Computed values

compound	space group	system	functional	remark	result	measured
Sn4SiGe5	Cm	-	PBEsol	without LO-TO splitting	highest optical phonon frequency at Γ 361 cm⁻¹	-
Sc3WRu4	P4/mmm	-	HSE12	-	near-Fermi-level density of states (DOS, window half-width ≈ 0.2 eV) 0.262 states/eV per atom	-
BaLuAgSe3	Cmcm	-	PBEsol	-	K0 51 GPa	-
cooperite (platinum(II) sulfide)	-	-	r2SCAN	-	lattice parameter a 3.496 Å; cell length c 6.112 Å; volumetric mass density 10.10 g/cm^3; avg. NN distance rNN 2.322 Å; minimum first-shell coordination distance d_min of Pt 2.322 Å; longest center-to-vertex distance in the Pt coordination polyhedron 2.322 Å	a = 3.47, c = 6.1 Å (cooperite), density 10.04 g/cm³ (300 K)
orthorhombic beryllium zinc telluride BeZn₂Te₃	Imm2, orthorhombic	-	DSH	-	theoretical minimum direct band gap 3.219 eV	-
orthorhombic intermetallic YZr₃	Pmm2, orthorhombic	-	r2SCAN	-	room-temperature resistivity 59.2 micro-ohm cm	-
Co2FeSn	P4/mmm	-	r2SCAN+rVV10	doubtful: it includes the strain energy of another functional's geometry	formation energy -0.03 eV per atom	-
tetragonal intermetallic PtPd₂Al	P4/mmm, tetragonal	on the lattice of PtPd2In	rev-vdW-DF2	-	theoretical energy gap 0.00 eV	-
Nb2Pd	Fmmm	-1% biaxial strain in the (100) plane	r2SCAN	-	V/N 16.7 Å³/atom	-
Be2Zn5S5Te2	R3m	-	HSE06	-	V/N 20.8 Å³/atom	-
monoclinic Ga₄In₂N₄SbP	Cm, monoclinic	-	r2SCAN	-	average distance from In to its 2 nearest neighbors 2.341 Å	-
orthorhombic cobalt nickel silicide CoNiSi₂	Pmn2₁, orthorhombic	-	PBEsol	-	V/N 11.6 Å³/atom	-